{"formula": "SnF4(001)", "case": "reaction Sn(OCH3)* + F* + CH3OH(g) → Sn(OCH3)2* + HF(g) at a top Sn atom (originally bonded to 6 F), 1.65 nm² cell", "xc": "r²SCAN+rVV10", "remark": "not checked against measurements", "reaction energy of ligand uptake [eV]": 0.18}
{"formula": "(111) surface of BaF2", "case": "reaction Ba* + F* + HNMe2(g) → Ba(NMe2)* + HF(g) at a top Ba atom (originally bonded to 7 F), surface area of 1.48 nm² per cell", "xc": "rev-vdW-DF2//r²SCAN+rVV10", "remark": "not checked against measurements", "reaction energy of ligand uptake [eV]": 2.20}
{"formula": "amorphous HfOF2", "case": "reaction Hf* + F* + Zn(C2H5)2(g) → Hf(C2H5)* + ZnF(C2H5)(g) at a top Hf atom (originally bonded to 6 F), 1.39 nm² cell", "xc": "HSE06-D3(BJ)//r²SCAN+rVV10", "remark": "not checked against measurements; a state may be metastable; one site of one small amorphous model", "reaction energy of ligand uptake [eV]": 1.05}
{"formula": "MgF2(110)", "case": "reaction Mg* + F* + Zn(C2H5)2(g) → Mg(C2H5)* + ZnF(C2H5)(g) at a top Mg atom (originally bonded to 5 F), 1.58 nm² cell", "xc": "RPBE//r²SCAN+rVV10", "remark": "not checked against measurements", "reaction energy of ligand uptake [eV]": 2.60}
{"formula": "β-ZrF4(100)", "case": "reaction Zr(N2H4)* + N2H4(g) → Zr(N2H4)2* at a top Zr atom (originally bonded to 6 F), 1.54 nm² cell", "xc": "RPBE//r²SCAN+rVV10", "remark": "not checked against measurements; a state may be metastable", "reaction energy of ligand uptake [eV]": -0.26}
{"formula": "α-AlF3(01-12) at the hexacoordinated surface site", "case": "reaction Al(N2H4)* + N2H4(g) → Al(N2H4)2* at a top Al atom (originally bonded to 6 F), surface area of 1.92 nm² per cell", "xc": "rev-vdW-DF2//r²SCAN+rVV10", "remark": "not checked against measurements; a state may be metastable", "reaction energy of ligand uptake [eV]": -0.03}
{"formula": "fluorinated monoclinic ZrO2(-111), with 18.0 F per nm²", "case": "reaction ZrCl2* + F* + SiCl4(g) → ZrCl3* + SiFCl3(g) at a top Zr atom (originally bonded to 6 F; already out on the surface, 6.4 Å from its lattice site), in a rebuilt form of the surface, 1.33 nm² cell", "xc": "RPBE//r²SCAN+rVV10", "remark": "not checked against measurements; the surface has many rebuilt forms, and lower ones may exist; the surface is metastable, as it has a lower form", "reaction energy of ligand uptake [eV]": -0.09}
{"formula": "fluorinated (0001)-oriented alpha-phase Al2O3, fluorine areal density 15.3×10¹⁴ cm⁻²", "case": "reaction Al* + F* + NH3(g) → Al(NH2)* + HF(g) at a top Al atom (originally bonded to 3 O and 3 F), surface area of 1.37 nm² per cell", "xc": "r²SCAN+rVV10", "remark": "not checked against measurements", "reaction energy of ligand uptake [eV]": 0.81}
{"formula": "clean In2O3(111) surface of the bixbyite phase", "case": "reaction In* + CH3SH(g) → In(SCH3)* + H* (on O) at a top In atom (originally bonded to 5 O), surface area of 1.78 nm² per cell", "xc": "rev-vdW-DF2//r²SCAN+rVV10", "remark": "not checked against measurements; a state may be metastable", "reaction energy of ligand uptake [eV]": -1.32}
{"formula": "adatom-bearing Ni(111)", "case": "reaction Ni* + CH3COOH(g) → Ni(CH3COO)* + 0.5 H2(g) at the added Ni atom (originally bonded to 3 Ni), surface area of 1.30 nm² per cell", "xc": "RPBE//r²SCAN+rVV10", "remark": "not checked against measurements", "reaction energy of ligand uptake [eV]": -0.61}
{"formula": "(111) surface of SrF2", "case": "reaction Sr* + TMEDA(g) → Sr(TMEDA)* (TMEDA = tetramethylethylenediamine) at a top Sr atom (originally bonded to 7 F), surface area of 1.29 nm² per cell", "xc": "RPBE//r²SCAN+rVV10", "remark": "not checked against measurements", "reaction energy of ligand uptake [eV]": 0.24}
{"formula": "β-ZrF4(100) with one added ZrF4 unit", "case": "reaction Zr* + F* + Hacnac(g) → Zr(acnac)* + HF(g) (acnac = 4-iminopent-2-en-2-olate) at the added Zr atom (originally bonded to 6 F), 1.54 nm² cell", "xc": "ωB97M-V//r²SCAN+rVV10", "remark": "not checked against measurements", "reaction energy of ligand uptake [eV]": -0.82}
{"formula": "(110) surface of ZnF2", "case": "reaction Zn(dmae)* + F* + Hdmae(g) → Zn(dmae)2* + HF(g) (dmae = 2-dimethylaminoethoxide) at a top Zn atom (originally bonded to 5 F), surface area of 1.65 nm² per cell", "xc": "ωB97M-V//r²SCAN+rVV10", "remark": "not checked against measurements; a state may be metastable", "reaction energy of ligand uptake [eV]": -0.67}
{"formula": "bare anatase TiO2 (101) slab", "case": "reaction Ti(dmae)2* + Hdmae(g) → Ti(dmae)3* + H* (on O) (dmae = 2-dimethylaminoethoxide) at a top Ti atom (originally bonded to 5 O), surface area of 1.55 nm² per cell", "xc": "RPBE//r²SCAN+rVV10", "remark": "not checked against measurements; a state may be metastable; crowded by its periodic images", "reaction energy of ligand uptake [eV]": 1.31}
{"formula": "(110) surface of NiF2", "case": "reaction Ni(C2H5)* + F* + Zn(C2H5)2(g) → Ni(C2H5)2* + ZnF(C2H5)(g) at a top Ni atom (originally bonded to 5 F), surface area of 1.20 nm² per cell", "xc": "r²SCAN+rVV10", "remark": "not checked against measurements; electrons also move or pair", "reaction energy of ligand uptake [eV]": 1.15}
{"formula": "β-PbF2(111) surface", "case": "reaction Pb(C2H5)* + F* + C2H6(g) → Pb(C2H5)2* + HF(g) at a top Pb atom (originally bonded to 7 F), surface area of 1.35 nm² per cell", "xc": "HSE06-D3(BJ)//r²SCAN+rVV10", "remark": "not checked against measurements; a state may be metastable; includes a rearrangement of the surface; may include a rearrangement of the surface", "reaction energy of ligand uptake [eV]": 1.96}
{"formula": "(10-14) surface of MnCl2", "case": "reaction Mn* + Cl* + H2O(g) → Mn(OH)* + HCl(g) at a top Mn atom (originally bonded to 5 Cl), surface area of 1.58 nm² per cell", "xc": "RPBE//r²SCAN+rVV10", "remark": "not checked against measurements", "reaction energy of ligand uptake [eV]": 0.34}
{"formula": "adsorbate-free β-Ga2O3(010)", "case": "reaction Ga* + Htfac(g) → Ga(tfac)* + H* (on O) (tfac = trifluoroacetylacetonate) at a top Ga atom (originally bonded to 3 O), surface area of 1.37 nm² per cell", "xc": "ωB97M-V//r²SCAN+rVV10", "remark": "not checked against measurements; a state may be metastable; the surface is metastable, as it has a lower form", "reaction energy of ligand uptake [eV]": -3.76}
{"formula": "(110) surface of CuCl", "case": "reaction Cu* + PEt3(g) → Cu(PEt3)* at a top Cu atom (originally bonded to 3 Cl), surface area of 1.60 nm² per cell", "xc": "rev-vdW-DF2//r²SCAN+rVV10", "remark": "not checked against measurements; the whole slab distorted, so it may not be the real surface", "reaction energy of ligand uptake [eV]": -1.62}
{"formula": "GaF3(01-12) at its fivefold site", "case": "reaction Ga* + DME(g) → Ga(DME)* (DME = 1,2-dimethoxyethane) at a top Ga atom (originally bonded to 5 F), 2.01 nm² cell", "xc": "ωB97M-V//r²SCAN+rVV10", "remark": "not checked against measurements", "reaction energy of ligand uptake [eV]": -2.12}
{"formula": "(10-10) surface of LaCl3", "case": "reaction La(Me2amd)* + Cl* + H(Me2amd)(g) → La(Me2amd)2* + HCl(g) (Me2amd = N,N'-dimethylacetamidinate) at a top La atom (originally bonded to 8 Cl), surface area of 1.96 nm² per cell", "xc": "HSE06-D3(BJ)//r²SCAN+rVV10", "remark": "not checked against measurements", "reaction energy of ligand uptake [eV]": 0.49}